Calculated properties

TiNbSi4 in F222 was studied in PBE, where its density of states within about 0.2 eV of the Fermi energy equals 0.263 states/eV per atom. TaMoTe4 in P-6m2 (under biaxial strain of +1.2% in the (0001) plane) was studied in rev-vdW-DF2, where its unit-cell parameter a equals 3.649 angstrom, its lattice constant c equals 13.78 angstrom, its density ρ equals 8.231 g/cm³, its avg. NN distance r_NN equals 2.776 angstrom, its shortest Ta–X distance (X in the first shell) equals 2.798 angstrom and its maximum distance from Ta to its first-shell neighbors equals 2.798 angstrom. Within PBEsol, PtAg in P63/mmc is found to have a compression modulus of 198 GPa. Be12Cr in I4/mmm was studied in PBEsol, where its density of states within about 0.4 eV of the Fermi energy equals 0.216 states/eV per atom, its spin polarization near the Fermi level equals -2.51 % and its largest local magnetic moment (spin contribution) equals 1.581 Bohr magnetons. Within PET-MAD-S 1.6 (machine-learned potential), β-pyrochlore CsW2O6 (under biaxial strain of -3% in the (001) plane) is found to have an E_strain of 20.59 meV per atom and a mean in-plane stress σ_∥ (positive = tensile) of -7.746 GPa. Within GW (G₀W₀@PBE), aluminum(III) oxide in R3m is found to have a calculated VBM–CBM gap of 6.36 eV. When Al2O3 (phase not stated) is measured, the band gap is 8.8 eV (direct). ScY2AlN4 in P-42m was studied in HSE03, where its calculated VBM–CBM gap equals 1.74 eV. YSc3Al2N6 in Cm was studied in PET-MAD-S 1.6 (machine-learned potential), where its atomic volume equals 11.4 Å3/atom.